## tetragonal Al5 Ir1 Ni3 Ru1 [P4mm], ε_biax = +3% in the (001) plane
rMS-RPBEl results
density of states within about 0.2 eV of the Fermi energy: 0.306 states/eV per atom

## ReCoGe [P-62m], on the lattice of MnCoGe
MS-PBEl results
density of states within about 0.2 eV of the Fermi energy: 0.785 states/eV per atom
spin polarization P close to the Fermi level: -3.93 %
maximum local spin moment: 0.773 Bohr magnetons

## tetragonal Fe1 Sc2 Si2 [P4/mbm], constrained to the FeTi2Si2 lattice
OFR2 results
density of states within about 0.2 eV of the Fermi energy: 0.585 states/eV per atom
spin polarization P close to the Fermi level: 2.16 %
maximum local spin moment: 0.917 Bohr magnetons

## monoclinic Mo3 Ru1 [P21/m], P = 3 GPa
PBEsol results
density of states within about 0.2 eV of the Fermi energy: 0.923 states/eV per atom

## tetragonal Si2 W3 [P4/mbm]
optB88-vdW results
density of states within about 0.2 eV of the Fermi energy: 0.602 states/eV per atom

## tetragonal Ni1 V1 [P4/mmm], -0.5% strain applied along the [001] axis
LDA results
density of states within about 0.2 eV of the Fermi energy: 0.951 states/eV per atom
average electron speed at the Fermi level: 3.637 10⁵ m/s

## Fe5Co2Pd [I-4m2], +1.5% biaxial strain in the (001) plane, other dimensions held
PBEsol results
density of states within about 0.2 eV of the Fermi energy: 0.938 states/eV per atom
spin polarization P close to the Fermi level: -63.94 %
maximum local spin moment: 2.698 Bohr magnetons
mean in-plane stress (negative in compression): 6.090 GPa

## tetragonal Cu1 Ni2 Sb1 [P4/mmm]
PBEsol results
density of states within about 0.2 eV of the Fermi energy: 0.751 states/eV per atom
average electron speed at the Fermi level: 3.915 10⁵ m/s
G_VRH: 57.93 GPa
E_Hill: 156.0 GPa
single-crystal elastic constant C11: 242.3 GPa
single-crystal elastic constant C12: 118.0 GPa

## hexagonal Al2 Sc1 [P6/mmm]
HSE06 results
density of states within about 0.2 eV of the Fermi energy: 0.295 states/eV per atom
average electron speed at the Fermi level: 7.301 10⁵ m/s

## hexagonal cerium fluorosulfide [P63/mmc]
PBEsol+SOC results
density of states within about 0.2 eV of the Fermi energy: 2.867 states/eV per atom
maximum local spin moment: 0.842 Bohr magnetons
largest single-atom μ_orb (magnitude): 0.923 Bohr magnetons

## orthorhombic Cu2 Ga1 Ni3 [Cmmm], +2% strain applied along the [001] axis
PBEsol results
density of states within about 0.2 eV of the Fermi energy: 0.585 states/eV per atom
strain energy per atom: 0.987 meV per atom
stress along the uniaxial loading direction (positive for tension): 1.442 GPa

## orthorhombic Co1 Mn1 Nb1 Pt1 [Pmmm]
PBEsol results
density of states within about 0.2 eV of the Fermi energy: 0.827 states/eV per atom
average electron speed at the Fermi level: 3.543 10⁵ m/s
spin polarization P close to the Fermi level: 3.27 %
maximum local spin moment: 1.922 Bohr magnetons
magneto-crystalline anisotropy energy (MAE) per volume (positive values favour an easy axis): -1.384 MJ/m³
orbital contribution to the magnetic moment of the most magnetic element: 0.025 Bohr magnetons

## Cu2Al3 [P-3m1]
WC results
density of states within about 0.2 eV of the Fermi energy: 0.261 states/eV per atom

## tetragonal niobium monosulfide [P4/nmm]
PBEsol results
density of states within about 0.2 eV of the Fermi energy: 0.714 states/eV per atom

## orthorhombic Fe1 Mn5 [Cmmm]
HSE12s results
density of states within about 0.2 eV of the Fermi energy: 0.347 states/eV per atom
spin polarization P close to the Fermi level: -25.67 %
maximum local spin moment: 4.504 Bohr magnetons

## tetragonal Ir6 Ni1 Ru1 [P4/mmm]
HSE12s results
density of states within about 0.2 eV of the Fermi energy: 0.642 states/eV per atom